First-principles data

PET-OMat-S (machine-learned potential) gives TaSTe (F-43m) (fixed HfSTe cell) a bulk elastic modulus of 25 GPa.
TM gives MgInSnBi (P4mm) a calculated band gap of 0.00 eV.
HSE12 gives BaMoS3 (Pm-3m) a lowest Γ-point phonon frequency excluding acoustic modes (imaginary reported as negative) of 70.47 1/cm.
MACE-MPA-0 (machine-learned potential) predicts that Ti4Pd3Au (Pm) has an atomic volume of 16.1 Å³ per atom.